IrKPt2S6 (C2/m) by DFT (r2SCAN) → net magnetization 0.00 μ_B/atom
AuBiRb2 (Cmcm) by hybrid DFT (HSE06) → calculated lowest direct bandgap 1.49 eV
Cs2F6HgZn (Fm-3m) by hybrid DFT (HSE06) → calculated lowest direct bandgap 3.80 eV
FeMoO7Sr3 (I4mm) by r²SCAN+U → formation energy -2.64 eV/atom